Simulation summary

| Formula | Space group | System | Functional | Remark | Result |
|---|---|---|---|---|---|
| bare CoSi2(111), ending in a Si-Co-Si trilayer | - | ordered monolayer of the amine C8H19N (R-NH2 → RNH2*, R = octyl), 5.47 molecules per square nanometre, with 2 in the computational cell | BEEF-vdW on rev-vdW-DF2 geometries | not checked against measurements | work function of the surface without the monolayer 5.36 eV |
| B/La co-substituted AlN in the layered hexagonal phase, kept flat, with cation-site fractions of 4.17% and 4.17%, respectively | - | unstressed, disorder represented by a single Al$_{44}$B$_{2}$La$_{2}$N$_{48}$ quasirandom cell | GGA-PBEsol | not checked against measurements | a-axis lattice parameter 3.331 Å; c lattice parameter 4.243 Å |
| I* on Si-terminated NbSi$_{2}$(10$\bar{1}$2) with Cl preadsorbed at a coverage of 9.1 nm⁻² | - | surface cell area 1.53 nm² | rev-vdW-DF2 | the surface itself rearranges; the layer rearranges into a higher form than its reference, and a lower one may exist; the layer has a lower arrangement that the search missed; the search may have missed a lower arrangement of the layer; may include a further rebuilding of the surface | net Bader charge of the adsorbate -0.23 e; change in surface work function after adsorption -0.01 eV; top harmonic vibrational frequency of the adsorbed species 119 cm-1 |
| C-substituted GaAlAs$_{2}$ (P-4m2, 3.12% of Al atoms replaced, dopant density 3.4×10²⁰ cm⁻³) | - | ordered alloy, periodic dopants in charge state q = 0, undoped lattice parameters from r2SCAN, w/o SOC | LAK on r²SCAN geometries | not checked against measurements; one dopant per cell can't show mixed charge states | free-carrier-to-dopant ratio n$_{free}$/N$_{dop}$ (carriers in host bands) 0.00 |
| bare NiAl(110) | - | ordered monolayer of the phosphonic acid C12H24F3O3P (R-PO(OH)2 → RPO3H* + ½ H2, R = 12,12,12-trifluorododecyl), 3.46 molecules per nm², 2 per cell | optB88-vdW on rev-vdW-DF2 geometries | not checked against measurements | average reaction energy per adsorbate (uncoated surface and gas as reference, negative = favourable) -3.82 eV |
| amorphous multicomponent oxide with In, Ga and Zn cations in a mole ratio of 4:1:1 | - | In atom (with a share of the trapped electrons; neighbours O at 2.16, 2.18, 2.30 and 2.50 Å; nearest metal Ga at 2.78 Å; 3.07 Å from the defect) at an O vacancy holding one H (charge -1; as H on metal; the missing O was bonded to 3 In; nearest metals In at 2.0 Å, In at 2.1 Å, In at 2.3 Å, In at 3.1 Å and In at 3.3 Å) | r²SCAN | a learned potential made the glass; metals trap two of the electrons, and in HSE06 such forms are almost never as stable as charge +1; includes a lasting rearrangement of the glass | Δn$_{s}$ in the atomic sphere relative to the same atom without the defect 0.15 |
| HBr/Si(100) at a coverage of 6.8 HBr per nm² (starting from the clean p(2×2) buckled-dimer surface) | - | recoil ejection of H from the surface, H atom 1.61 Å below the topmost atom, with 1 H-Si bond to the surface, 4.032 eV recoil along the outward surface normal, 1.18 nm² cell, 0 K, single trajectory | r²SCAN molecular dynamics | - | local moment μ_H (within atomic spheres, t = 1.96 fs) 0.00 μ_B; local moment μ_H (within atomic spheres, t = 4.07 fs) 0.00 μ_B; local moment μ_H (within atomic spheres, t = 6.18 fs) 0.00 μ_B; local moment μ_H (within atomic spheres, t = 9.93 fs) 0.30 μ_B; local moment μ_H (within atomic spheres, t = 16.17 fs) 0.35 μ_B; local moment μ_H (within atomic spheres, t = 24.35 fs) 0.37 μ_B |
| the reaction CH3CH2OH* → CH3CH2O* + H* on Ru(0001) precovered with 4.9 C2H5 per nm² | - | 1.02 nm² cell | harmonic transition-state theory on rev-vdW-DF2 | this method missed its lab check on clean surfaces' barriers; the layer has a lower arrangement that the search missed; the layer rearranges into a lower form than its reference; the search may have missed a lower arrangement of the layer | base-10 logarithm of the forward reaction rate constant in s⁻¹ at 200 °C 9.9; base-10 logarithm of the forward reaction rate constant in s⁻¹ at 300 °C 10.4; base-10 logarithm of the forward reaction rate constant in s⁻¹ at 400 °C 10.8; base-10 logarithm of the per-site reverse rate constant in s⁻¹ at 300 °C and unit coverages 5.8 |
| SiH2Cl2 adsorbed on Si-terminated TaSi2(10-12) precovered with 11.8 Si per nm² | - | 1.53 nm² cell | optB88-vdW//rev-vdW-DF2 | the same calculation in rev-vdW-DF2 missed its lab check on clean surfaces | ΔE$_{ads}$ (negative for stable adsorption) -0.57 eV |
| wurtzite Zn$_{0.67}$Mg$_{0.33}$O doped with Al (8.33% of cation sites), charge-compensated by cation vacancies (4.17% of cation sites) | - | stress-free, one Zn$_{26}$Mg$_{16}$Al$_{4}$O$_{48}$ SQS, homogeneous ferroelectric reversal along the path through the layered-hexagonal nonpolar reference | r²SCAN+rVV10 | this method missed its lab check; real films switch at far lower fields | intrinsic coercive field from the maximum slope of the switching path, forward 6.4 MV/cm; intrinsic E$_{c}$ from the steepest slope of the path (backward) 6.0 MV/cm |
| tetragonal germanium dioxide | - | nitrogen–nitrogen defect pair (N$_{\mathrm{O}}$–N$_{\mathrm{O}}$), charge -1, spin 1/2, about C1 symmetry, nucleus: O with 3 Ge at 1.86 to 2.00 Å, 2.68 Å from the atom with the most spin | HSE | - | oxygen-17 hyperfine interaction tensor eigenvalue closest to zero -0.48 MHz; intermediate-magnitude principal value of the ¹⁷O hyperfine tensor -0.73 MHz; largest-magnitude principal value of the ¹⁷O hyperfine tensor -8.47 MHz; core-polarization contribution to the ¹⁷O isotropic hyperfine coupling constant 1.75 MHz |
| surface step SiH$_{4}$* + Br* → SiH$_{3}$* + HBr* on the Si-terminated (112) surface of tetragonal WSi$_{2}$ with 6.4 pre-adsorbed Br per nm² | - | surface cell area 1.24 nm² | r²SCAN+rVV10//rev-vdW-DF2 | the same calculation in rev-vdW-DF2 missed its lab check on clean surfaces' barriers; the layer has a lower arrangement that the search missed; the barrier may be too high, as the path starts above the reactants' lowest state; the surface itself rearranges; the layer rearranges into a higher form than its reference, and a lower one may exist | transition-state destabilization relative to the clean surface, both energies referenced to the gas (positive = less stable) 1.78 eV |
| pristine Si$_{0.5}$Ge$_{0.5}$(100) with buckled dimers in a p(2×2) arrangement | - | surface Ge atom (bonded to 3 Si, and to Pt of the adsorbate; 0.6 Å below the adsorbate-free surface's top heavy atom) beside reacted Pt(MeCp)Me3 (split into C8H13Pt (on Ge and Si) and CH3 (on Si)), at a coverage of 0.82/nm² | r²SCAN ΔSCF on r²SCAN+rVV10 geometries | its lab check passed, but had no case like this; one random arrangement of the alloy; a 3p hole stands in for the 3d one; other products may be lower | BE(Ge 3d5/2) relative to E$_{vac}$ of the surface prior to adsorption (single-line experimental calibration) 34.42 eV; E$_{B}$(Ge 3d5/2) − E$_{B}$(substrate Ge 3d5/2) 0.51 eV; ΔBE_initial(Ge 3d5/2) vs. substrate peak 0.54 eV; final-state contribution to the Ge 3d5/2 core-level shift relative to the substrate peak -0.03 eV |
| theta-alumina | - | nitrogen–fluorine defect pair (N$_{\mathrm{O}}$–F$_{\mathrm{O}}$), charge +1, spin 1/2, on the O site with 3 Al at a mean 1.83 Å and the O site with 3 Al at a mean 1.79 Å, about C1 symmetry, nucleus: N with 3 Al at 1.83 to 1.88 Å, part of the defect and with the most spin | r²SCAN on HSE06 geometries | in a test radical the isotropic part was over 25% off the all-electron value | ¹⁴N Fermi contact hyperfine constant 48.5 MHz; dipolar hyperfine coupling T of ¹⁴N (A∥ = A$_{iso}$ + 2T) 39.9 MHz |
| luzonite Ga$_{0.75}$Al$_{0.25}$As | - | niobium substitutional on gallium (Nb$_{\mathrm{Ga}}$), alloy with ordered site occupancies | HSE | - | highest stable charge state 1 e; lowest stable defect charge state 0.00 e |
| interstitial H in amorphous In-Ga-Mg oxide (In:Ga:Mg = 1:1:1) | - | mean over sites | HISS + transition-state theory with r²SCAN prefactors | a learned potential made the glass; not checked against measurements; in r2SCAN it would probably ionise first at some sites | log10 rate constant (s⁻¹) at 100 °C for M–H → M′–H transfer over the lowest barrier, q = -1 0.8; log10 rate constant (s⁻¹) at 250 °C for M–H → M′–H transfer over the lowest barrier, q = -1 4.3; log10 rate constant (s⁻¹) at 400 °C for M–H → M′–H transfer over the lowest barrier, q = -1 6.3 |
| disilicon dinitride oxide | - | N knock-on, sinoite-type, a > b > c, coordinated by 3 Si, 200-atom cell, T = 0 K, initial velocity along [-0.17 1 -0.64], 54° from a bond vector toward a neighbor, aimed to miss the Si atom 1.0 Å ahead by 1.4 Å | r²SCAN molecular dynamics | this method missed its lab check in oxides; an atom ends near the limit at which its site counts as vacant | threshold displacement energy for Frenkel pair formation (not necessarily involving the struck atom) 16.4 eV |
| CuAl | C2/m | 0.2 at.% excess Al, cell with β = 125° | r²SCAN + transition-state theory with r²SCAN vibrations | this method missed its lab check on diffusion in compounds; leaves out a mechanism that could be faster; a lower path may exist | activation volume for net-transport (non-tracer) diffusion of whole formula units along the a axis 0.00 atomic volumes |
| amorphous In-Ga-Zn oxide (In:Ga:Zn = 3:1:1) | - | O atom (bonded to 2 In and 1 Ga; 1.63 Å from the defect) at interstitial H (charge +1; as a hydroxyl; nearest metals In at 2.6 Å, Ga at 2.7 Å, In at 2.7 Å, In at 2.8 Å and In at 2.8 Å) | HSE06 on r²SCAN geometries | such values missed their lab check; a learned potential made the glass | C_Q(¹⁷O) 4.55 MHz |
| half-reaction [Ru(C$_{10}$H$_{12}$N$_{2}$O$_{8}$)(H$_{2}$O)]⁻(aq) + e⁻ ⇌ [Ru(C$_{10}$H$_{12}$N$_{2}$O$_{8}$)(H$_{2}$O)]²⁻(aq) | - | ligand, in any protonation state: ethylenediaminetetraacetate | ωB97M-V/SMD//B3LYP-D4 with 12 explicit outer waters | the method's mean absolute error on like measurements is 0.19 V; a structure keeps a stray imaginary mode | standard redox potential (vs. SHE) 0.11 V |
| reaction AlH$_{2}$(acac)* → AlH(acac)* + H* on Mo(110) | - | acac: acetylacetonate | harmonic transition-state theory on rev-vdW-DF2 | this method missed its lab check on barriers | base-10 logarithm of the forward reaction rate constant in s⁻¹ at 200 °C 12.9; base-10 logarithm of the forward reaction rate constant in s⁻¹ at 300 °C 13.0; base-10 logarithm of the forward reaction rate constant in s⁻¹ at 400 °C 13.1; base-10 logarithm of the per-site reverse rate constant in s⁻¹ at 300 °C and unit coverages 10.3; log10 of the fraction of gas-phase collisions with the surface that lead to reaction at 300 °C 0.0 |
| 4H-SiC(000$\bar{1}$) with one H on each top C atom, after adsorbing 1.0 O per nm² | - | removal of one surface atom as SiO(g), 0.98 nm² surface cell | RPBE//r²SCAN+rVV10 | not checked against measurements; a rebuilt layer, which a real surface needn't reach; an upper bound; on the hexagonally stacked one of this polytype's two terraces | ΔE$_{removal}$ at the most favorable site found, with any ligands drawn from the surface 6.95 eV |
| adsorbate-free α-quartz SiO$_{2}$(0001) terminated by siloxane bridges | - | etch step (*O)3SiF + H2O(g) → (*O)2SiF(OH) + *OH (H2O breaking the Si-O back bond; once the site has reacted with 1 HF), 1.44 nm² surface cell | transition-state theory on HSE06-D3(BJ)//r²SCAN+rVV10 | r2SCAN+rVV10 missed its lab check on barriers | log10 of the rate of passage through the TS in s⁻¹ per free site from the gas-phase reactant at 1 Torr and 25 °C -16.3; log10 of the rate of passage through the TS in s⁻¹ per free site from the gas-phase reactant at 1 Torr and 250 °C -8.4; log10 of the rate of passage through the TS in s⁻¹ per free site from the gas-phase reactant at 1 Torr and 600 °C -4.1; log10(k/s⁻¹) for barrier crossing from the adsorbed state at 25 °C -10.4; log10(k/s⁻¹) for barrier crossing from the adsorbed state at 250 °C -1.2 |
| wurtzite GaN | P63mc | Ru on Ga's site, charge -1, spin 2, about Cs symmetry, nucleus: N with 3 Ga at 1.90 Å and 1 Ru at 2.15 Å, 2.15 Å from the atom with the most spin, mean of 2 alike | DD-PBE0 on HSE06 geometries | the ground state is unsure | ¹⁴N Fermi contact hyperfine constant 4.72 MHz; dipolar hyperfine coupling T of ¹⁴N (A∥ = A$_{iso}$ + 2T) 0.80 MHz; ¹⁴N nuclear quadrupole coupling constant -0.90 MHz; atomic spin population (Voronoi partitioning) 0.165 electrons |
| aqueous conversion of [Ce(NO3)(H2O)8]³⁺ (capped square antiprismatic, singlet, ligand bound by 1 O) to [Ce(NO3)(H2O)7]³⁺ (capped square antiprismatic, singlet, ligand bound by 2 O) | - | balanced by liquid water; ligand, in any protonation state: nitrate | ωB97M-V/SMD//B3LYP-D4 with 12 explicit outer waters and a learned potential's vibrations | not checked against measurements; unsure by about 10 kJ/mol | ΔG⦵ at 25 °C 2.0 kJ/mol |
| a-HfO$_{2}$/a-In$_{3}$GaZn$_{2}$O$_{8}$ stack | - | O vacancy with added F (charge +1; 2.8 Å into the amorphous In3GaZn2O8 from the interface; nearest its centre are F at 0.0 Å, In at 2.1 Å and Ga at 2.2 Å) in a stack | PBEsol on HSE06 geometries | atoms' shifts narrowly missed their lab check; one small model of the interface | O 1s ΔBE due to the defect (initial state, single atom, r = 2.7 Å from the defect centre) 0.45 eV; O 1s ΔBE due to the defect (initial state, single atom, r = 2.8 Å from the defect centre) 0.24 eV; change in O 1s binding energy on introducing the defect (initial-state model, 2-atom average for the lower-valued of 2 kinds of site 2.9 Å from the defect centre) 0.24 eV; initial-state O 1s core-level shift (CLS) in binding energy due to the defect for a single atom at 2.9 Å from its centre (higher in value of 2 inequivalent sites there) 0.30 eV; change in O 1s binding energy on introducing the defect (initial-state model, 2-atom average at 3.1 Å from the defect centre) 0.25 eV; O 1s ΔBE due to the defect (initial state, single atom, r = 3.4 Å from the defect centre) 0.34 eV |
| Mn substituting for Sc at the Σ11 (113)[1-10] symmetric tilt grain boundary in L12 Al3Sc | - | most stable site, one solute atom per 1.11 nm² | r²SCAN | - | shortest Mn-Al distance from the solute 2.64 Å; shortest Mn-Sc distance from the solute 2.94 Å; net atomic charge of the Mn solute (Bader) -0.32 e; atomic magnetic moment of the Mn solute, Hirshfeld partitioning 3.41 μ_B; manganese solute atomic volume from Voronoi analysis 16.7 Å3 |
| 3C-gallium phosphide | - | rhodium substitutional on gallium (Rh$_{\mathrm{Ga}}$), each chemical potential set to the energy per atom of the pure element | rev-vdW-DF2 with HSE06 band edges | not checked against measurements | E$_{form}$ (E$_{F}$ at midgap) 1.43 eV; lowest-formation-energy charge state at midgap 0.00 e |
| first intermediate (INT1) of the Sn(OH)$_{3}$-OSn(OH)$_{3}$ + HF$_{2}$⁻ reaction in water (Sn–O bond cleavage, cluster model of SnO$_{2}$) | - | no further explicit waters, etchant at 1 mol/L, a path on which the metal first binds the new group; at this point: with the bond whole and a new group other than water on the metal | ωB97M-V/SMD//B3LYP-D4 | - | Wiberg bond order between the central Sn and the leaving O 0.63; q$_{IAO}$(central Sn) 2.02 e; net atomic charge of the leaving O from IAO population analysis -1.04 e; Sn-F Wiberg bond order (new bond) 0.45 |
| free-standing 1H-MoS$_{2}$ monolayer with one top-face S monovacancy and a single Cl atom on the sheet | - | - | HSE06-D3(BJ) on r²SCAN+rVV10 geometries | barely checked against measurements | binding energy E$_{b}$ at the lowest-energy site (with respect to the isolated atom, positive for binding) 3.55 eV; relative energy at the most stable site, ½ Cl$_{2}$ reference -2.24 eV; energy relative to an adatom on the pristine sheet, at its deepest site -2.76 eV |
| hydroxylated wurtzite ZnO(0001) surface with 5.6 OH per nm² in bridge sites | - | surface O atom (bonded to H and Zn, and to Sn of the adsorbate; donating an H bond to O; 0.5 Å above the adsorbate-free surface's top heavy atom) beside the adsorbed product of the step O-Sn(NMe2)3* + H2O → O-Sn(NMe2)2(OH)* + HNMe2 (earlier: Sn(NMe2)4 binds at O-H and loses NMe2 as HNMe2), at a coverage of 0.92/nm² | r²SCAN ΔSCF on r²SCAN+rVV10 geometries | its lab check passed, but had no case like this; the slab has an unscreened polarization field; the slab's own field lowers the top's lines by roughly 0.2 eV against the substrate's; the product may have lower forms | BE(O 1s) relative to E$_{vac}$ of the surface prior to adsorption (single-line experimental calibration) 534.57 eV; E$_{B}$(O 1s) − E$_{B}$(substrate O 1s) 1.29 eV; ΔBE_initial(O 1s) vs. substrate peak 0.43 eV |
| initially bare Al(111), then modified (added Br: 4.8 per nm²) | - | recoil ejection of AlBr from the surface, kick along the outward normal to the group AlBr as a whole with ligands that it shared with its neighbours, which has 7 Al-Al and 1 Br-Al bonds to the surface and whose Al lies 3.38 Å below the highest atom, 0.83 nm² cell at 0 K, one trajectory after a recoil of 3.276 eV | r²SCAN molecular dynamics | - | vertical displacement of AlBr at 249.22 fs 3.50 Å; vertical displacement of AlBr at 331.03 fs 4.02 Å; vertical displacement of AlBr at 416.74 fs 4.50 Å |